Calculated properties

## ZrSeS on Mo0.75W0.25S2
r2SCAN+rVV10 with HSE06 band edges results
electron barrier from the lower sheet into the upper: -0.749 eV

## tetragonal SnO (001)/orthorhombic FeP2 (101)
r2SCAN+rVV10 with HSE06 band edges results
valence offset (film less substrate): 0.15 eV
conduction offset (film less substrate): -1.22 eV

## ErAu deposited on SiGe (110)
r2SCAN results
interface energy: 0.32 J/m²

## Imm2 SrSi6N8(010) on Pbca HfO2(010)
r2SCAN+rVV10 with HSE06 band edges results
valence offset (film less substrate): 1.87 eV
conduction offset (film less substrate): 0.30 eV

## tetragonal Sr3SiO5 (101)/anti-Ruddlesden–Popper Ca4Bi2O (001)
r2SCAN+rVV10 with HSE06 band edges results
valence offset (film less substrate): -3.47 eV
conduction offset (film less substrate): 1.22 eV

## F-43m NbFeSb(110) on Pbcn MgTe2O5(001)
r2SCAN+rVV10 with HSE06 band edges results
valence offset (film less substrate): 0.94 eV
conduction offset (film less substrate): -1.07 eV

## a-HfO2/crystalline VC interface, with 2 interfacial O atoms per nm²
r2SCAN results
remark: a learned potential made the glass
work function of the parted electrode: 5.436 eV
unrelaxed work of separation: 2.252 J/m²

## Pb(111) on TiSi2(111) (C54 structure)
r2SCAN+rVV10 results
work of separation: 0.95 J/m²
work of adhesion (at most twice the metal's surface energy): 0.93 J/m²
contact angle: 0 degrees
spacing: 2.27 Å

## PdAs2 deposited on 3C-SiC (110)
r2SCAN with HSE06 band edges results
remark: this method failed its lab check
electron barrier: 0.70 eV
hole barrier: 1.52 eV

## CuPd (110) on top of Nb2O5 (110)
r2SCAN+rVV10 results
remark: this method failed a lab check: a work of adhesion's change between two substrates
work of separation: 1.12 J/m²
work of adhesion (at most twice the metal's surface energy): 1.12 J/m²
contact angle: 115 degrees

## amorphous SiO2/largely crystalline HfO2 with a layer of Sr-Sc oxide containing 75% Sr and 25% Sc
r2SCAN results
remark: a learned potential made the glass
threshold shift: -0.955 V
added thickness: 2.396 Å
energy per cation from its crystalline oxide: -0.837 eV

## film of trigonal Co2AlSi2 (01-11) on brownmillerite Ba2In2O5 (100)
r2SCAN+rVV10 results
remark: this method failed a lab check: work of separation
work of separation: 2.42 J/m²

## junction between Sr0.5Pb0.5ZrO3 and PbZr0.25Sn0.75O3, coherently strained to (001)-oriented BaSnO3
a dielectric-dependent hybrid + spin-orbit coupling results
hole barrier from the first layer into the second: 0.294 eV
theoretical first layer's gap: 4.332 eV
theoretical second layer's gap: 3.409 eV

## CoSi2 deposited on Si (111), with interfacial Ge
r2SCAN with HSE06 band edges results
remark: this method failed its lab check
electron barrier: 0.45 eV
hole barrier: 0.67 eV

## amorphous In0.8Si0.2O1.6 on GaN
r2SCAN with hybrid band edges results
remark: a learned potential made the glass
hole barrier: 1.30 eV

## I41/amd CaCrO4(101) on Fm-3m NaBr(100)
r2SCAN+rVV10 results
work of separation: 0.38 J/m²
shortest distance across: 2.33 Å
interface dipole: -1.02 eV

## P-4m2 InGaAs2(001) [zincblende (100)] on I-42d CdSnP2(100), fit 3
HSE06 results
remark: not checked against measurements
valence offset (film less substrate): 0.38 eV
conduction offset (film less substrate): -0.24 eV

## I-42d CuInSe2(101) on P63/mmc WSe2(0001)
r2SCAN+rVV10 results
work of separation: 0.22 J/m²
shortest distance across: 3.41 Å
interface dipole: 0.05 eV

## Fm-3m LaSe(100) on I4/mmm Pa(101)
r2SCAN+rVV10 results
work of separation: 1.58 J/m²
shortest distance across: 2.93 Å
contact potential: -1.29 eV

## film of rutile RuO2 (101) on orthorhombic BaMgF4 (010)
r2SCAN+rVV10 results
remark: this method failed a lab check: work of separation
work of separation: 0.46 J/m²

## cubic CoSi (100) on top of tetragonal InGaP2 (100) [zincblende (110)]
r2SCAN+rVV10 with HSE06 band edges results
remark: this method failed a lab check: a barrier's change between two metals on one substrate
electron barrier: 0.87 eV
hole barrier: 0.91 eV

## orthorhombic LaOS (201)/tetragonal SrHCl (001)
r2SCAN+rVV10 with HSE06 band edges results
valence offset (film less substrate): 1.85 eV
conduction offset (film less substrate): -0.67 eV

## a-ZrO2/crystalline Hf3W interface, with 2 interfacial O atoms per nm²
r2SCAN results
remark: a learned potential made the glass
work function of the parted electrode: 3.463 eV
unrelaxed work of separation: 3.868 J/m²

## bilayer of In2Te5
r2SCAN+rVV10 results
remark: this method failed a lab check: work of separation
work of separation: 0.286 J/m²

## F-43m AlP(110) on I-42d ZnGeAs2(110)
r2SCAN+rVV10 results
remark: not checked against measurements
valence offset (film less substrate): -1.22 eV
conduction offset (film less substrate): 0.07 eV

## I4/mcm Ta5Si3(110) on R-3c AlF3(01-12)
r2SCAN+rVV10 results
remark: this method failed a lab check: work of separation
work of separation: 0.76 J/m²

## film of SiO2 (001) [I-42d] (distorted by relaxation) on cubic HfN (100)
r2SCAN+rVV10 results
remark: this method missed its lab check
electronic permittivity of the film along the normal: 2.25

## Fm-3m NdS(100) on P21/c ZrO2(111)
r2SCAN+rVV10 results
shortest distance across: 2.33 Å
interface dipole: -0.65 eV

## a-Si0.8Hf0.2O1.45N0.36/GaN stack
r2SCAN with hybrid band edges results
remark: a learned potential made the glass
hole barrier: 0.272 eV

## Fe deposited on AlN (0001)
r2SCAN with HSE06 band edges results
remark: this method failed its lab check
electron barrier: 2.76 eV
hole barrier: 2.85 eV

## a-LaYO3/4H-SiC stack
r2SCAN with hybrid band edges results
remark: a learned potential made the glass
hole barrier: 2.29 eV

## a-Al2O3/crystalline V3TaN4 interface, with 2 interfacial O atoms per nm²
r2SCAN results
remark: a learned potential made the glass
work function of the parted electrode: 4.585 eV
unrelaxed work of separation: 2.732 J/m²